crystal & case & theory & defect formation enthalpy ΔHf [eV] \\
\hline
murdochite-type Mg6MnO8 & neutral O vacancy (6-fold site), supercell size: 30 atoms, reference: pure elements & DFT (PBEsol) & 6.7 \\